Computed values

| Formula | Space group | Case | Method | Remark | Result |
|---|---|---|---|---|---|
| ScGe2BiSe5 | P3m1 | +2% biaxial strain in the (0001) plane | LDA | doubtful | average DOS within approximately ±0.2 eV of the Fermi level 0.186 states/eV per atom |
| ordered In0.5Ga1.5NAs | Pm | - | PBEsol | - | average DOS within approximately ±0.2 eV of the Fermi level 0.115 states/eV per atom |
| Pd2CoSi6 | Immm | - | LDA (VWN) | - | DOS(E_F) 0.196 states/eV per atom |
| Mo2SSe3 | - | sheet, -0.75% biaxial strain in its plane | r²SCAN | - | orientationally averaged effective hole mass (harmonic average) 0.610 m₀; elastic strain energy 1.863 meV atom⁻¹; average in-plane stress σ_2D (+ tensile, − compressive) -1.172 N/m |
| CdPb3S4 | R-3m | +3% biaxial strain in the (0001) plane, other dimensions held | SevenNet-0 (machine-learned potential) | - | elastic strain energy 16.12 meV atom⁻¹; average of the two in-plane principal stresses (tension taken as positive) 3.200 GPa |
| InSc5N6 | Cmmm | -0.75% biaxial strain in the (100) plane | PBE | - | volume 11.7 Å3/atom |
| ordered Sc0.5In0.5N | P4/mmm | +3.6% uniaxial strain along [110] | LDA | - | elastic strain energy 11.86 meV atom⁻¹; axial stress under uniaxial loading (tensile positive) 8.492 GPa |
| BaTiO2S | Pm | - | LDA | - | lowest zone-centre optic mode frequency (negative when imaginary) 99.60 cm⁻¹; mean electronic dielectric constant ε_∞ 6.634; static refractive index n(0) averaged over directions 2.576 |
| Al9Pt2Ca | P6/mmm | +2% biaxial strain in the (0001) plane | MACE-MPA-0 (machine-learned potential) | - | volume 18.8 Å3/atom |
| cesium strontium bromide | Pnma | +1% biaxial strain in the (001) plane | SevenNet-0 (machine-learned potential) | - | volume 42.7 Å3/atom |
| ordered PbZr0.5Ti0.5O3 | P4/mmm | started as Pmmm | PBE | - | formation energy per atom -2.37 eV/atom |
| Mg2SbI | R3m | - | PBE+D3(BJ) | - | lowest zone-centre optic mode frequency (negative when imaginary) 33.43 cm⁻¹ |